## orthorhombic HfNiSi$_2$ (space group Pmn2$_1$, orthorhombic), +1.5% (001) biaxial strain
DFT-r2SCAN results
computed band gap: 0.00 eV

## trigonal InGaNAs (space group P3m1, trigonal)
DFT-HSE06 results
computed band gap: 0.00 eV

## trigonal Sn$_4$CuAu$_3$ (space group P$\bar{3}$m1, trigonal), -2% (0001) biaxial strain
PBE+D3 results
computed band gap: 0.00 eV

## orthorhombic Sn$_2$GeSiO$_8$ (space group Cmm2, orthorhombic)
HSE06@PBE results
computed band gap: 3.31 eV

## orthorhombic YNbCoPd (space group Amm2, orthorhombic), P = 6 GPa
SCAN results
computed band gap: 0.00 eV

## orthorhombic LiTi$_3$O$_4$ (space group Cmmm, orthorhombic), P = 10 GPa
DFT (LDA) results
computed band gap: 0.00 eV

## GeSiS4 (space group I-4), +2% biaxial strain in the (001) plane
GLLB-SC results
computed band gap: 4.00 eV

## tetragonal Na$_2$Zn$_2$O$_3$ (space group P4$_3$2$_1$2, tetragonal)
HSE06@PBE results
computed band gap: 3.02 eV

## Sb2SeTe2, sheet, -0.5% biaxial strain in its plane
HSE06@PBE results
remark: doubtful: the step to a band edge, which was taken from another method's bands, may not hold here
computed band gap: 1.23 eV

## zincblende tin monocarbide, +1.6% strain applied along the [110] axis
GW (G0W0@PBE) results
computed band gap: 1.17 eV

## ZrCoBi (space group F-43m), +1.5% biaxial strain in the (110) plane
DFT (LDA) results
computed band gap: 0.92 eV

## Sb4Ga3BN8 (space group Pm)
HSE06@PBE results
computed band gap: 1.32 eV

## hexagonal ordered In$_{0.25}$Sc$_{0.75}$N (space group P$\bar{6}$m2, hexagonal)
DFT-r2SCAN results
computed band gap: 1.71 eV

## tetragonal ordered Sn$_{0.1}$Si$_{0.4}$Ge$_{0.5}$ (space group I$\bar{4}$m2, tetragonal), -2.4% (001) biaxial strain
DFT-PBE results
computed band gap: 0.20 eV

## rhombohedral ordered AlSe$_{0.5}$S$_{0.5}$ (space group R3m, rhombohedral)
PBE+D3(BJ) results
computed band gap: 1.24 eV

## orthorhombic NbAlCoNi (space group Pmmm, orthorhombic)
DFT-PBE results
computed band gap: 0.00 eV

## ZrAsBr, 2D sheet, uniaxial ΔL/L$_0$ = -1.2% along the in-plane direction orthogonal to a shortest lattice vector
DFT-PBE results
computed band gap: 1.51 eV

## cubic Hf$_4$Co$_7$Ge$_6$ (space group Im$\bar{3}$m, cubic), P = 7.5 GPa
DFT-PBE results
computed band gap: 0.00 eV

## ScNbSi (space group Fmmm), +1.5% shear strain between [001] and [010]
DFT-r2SCAN results
computed band gap: 0.00 eV

## zincblende zinc monoxide
GW (G0W0@PBE) results
computed band gap: 1.67 eV
lab value: band gap = 3.27 eV (zinc blende)

## orthorhombic Re$_3$B (space group Cmcm, orthorhombic), P = 3 GPa
PW91 results
computed band gap: 0.00 eV
lab value: Re3B (Cmcm) at ambient pressure: band gap = 0 eV (a metal, no gap)

## rhombohedral ordered Cd$_{0.5}$Zn$_{0.5}$O (space group R3m, rhombohedral), -1% (0001) biaxial strain
DFT-PBE results
remark: doubtful: so small a gap may close between the k-points
computed band gap: 0.05 eV

## tetragonal ordered Sn$_{0.5}$Si$_{0.5}$O$_2$ (space group I$\bar{4}$, tetragonal), +1% (110) biaxial strain
HSE06@PBE results
computed band gap: 5.06 eV

## SnGe3Se4 (space group Pm)
HSE06@PBE results
computed band gap: 1.07 eV

## Heusler Co$_2$FeSi
PW91 results
computed band gap: 0.00 eV

## tetragonal ordered Ba$_{0.5}$Sr$_{0.5}$F$_2$ (space group P4/mmm, tetragonal), +1% (100) biaxial strain
PBEsol+SOC results
computed band gap: 6.27 eV

## trigonal ScGeBi$_3$Se$_7$ (space group P3m1, trigonal), +3.6% shear deformation between [0001] and [11$\bar{2}$0]
DFT (LDA) results
computed band gap: 0.58 eV

## trigonal Hf$_3$Ta$_2$ (space group P3m1, trigonal)
DFT-PBE results
computed band gap: 0.00 eV

## Y2HgZrO6 (space group P21/c)
HSE06@PBE results
computed band gap: 3.86 eV

## SnGeSb4Te8 (space group P2/m), +0.75% uniaxial strain along [100]
HSE06@PBE results
computed band gap: 0.33 eV

## AsSbSeTe2, sheet, +1.5% biaxial strain in its plane
GLLB-SC results
computed band gap: 1.02 eV

## monoclinic ordered MoSe$_{0.75}$S$_{1.25}$ (space group Cm, monoclinic), -2.4% (100) biaxial strain
r2SCAN+D3(BJ) results
computed band gap: 1.06 eV